| crystal | symmetry | theory | remark | result |
|---|---|---|---|---|
| BaGeSi3O9 (11-20) | No. 188 | G₀W₀@r2SCAN, with the vacuum from r2SCAN | - | electron affinity by G0W0 at the most stable face 3.01 eV; ionisation energy by G0W0 at the most stable face 10.36 eV |
| Ca2ZnGe2O7 (001) | No. 113 | G₀W₀@r2SCAN, with the vacuum from r2SCAN | about 3.4 eV more on a face of like energy; a learned potential puts a cut that couldn't be used 0.15 J/m² lower; the crystal distorts in a learned potential | electron affinity by G0W0 at the most stable face -0.26 eV; ionisation energy by G0W0 at the most stable face 5.71 eV |
| Ca2AlNbO6 (001) | No. 14 | band alignment in G0W0 (on r2SCAN's bands) | from the mean of two faces 1.8 eV apart; about 2.0 eV more on a face of like energy | electron affinity by G0W0 at the most stable face 1.22 eV |
| Y3AlO6 (110) | No. 36 | G₀W₀@r2SCAN, with the vacuum from r2SCAN | - | electron affinity by G0W0 at the most stable face 0.05 eV; ionisation energy by G0W0 at the most stable face 6.79 eV |
| Mg2ZnO3 (10-12) | No. 164 | band alignment in G0W0 (on r2SCAN's bands) | - | electron affinity by G0W0 at the most stable face 0.86 eV |
| scheelite-type barium tungsten oxide (001) | No. 88 | band alignment in G0W0 (on r2SCAN's bands) | - | electron affinity by G0W0 at the most stable face 1.31 eV |
| BaZn2O3 (011) | No. 71 | G₀W₀@r2SCAN, with the vacuum from r2SCAN | about 1.4 eV more on a face of like energy | electron affinity by G0W0 at the most stable face 0.80 eV; ionisation energy by G0W0 at the most stable face 4.28 eV |
| pyrochlore cadmium pyroantimonate (211) | - | G₀W₀@r2SCAN, with the vacuum from r2SCAN | - | electron affinity by G0W0 at the most stable face 5.62 eV; ionisation energy by G0W0 at the most stable face 8.29 eV |
| AgZnGaTe3 (110) | No. 122 | band alignment in G0W0 (on r2SCAN's bands) | - | electron affinity by G0W0 at the most stable face 4.41 eV |
| monazite-type neodymium orthoarsenate (011) | - | G₀W₀@r2SCAN, with the vacuum from r2SCAN | 4f levels left out | electron affinity by G0W0 at the most stable face 2.08 eV; ionisation energy by G0W0 at the most stable face 9.24 eV |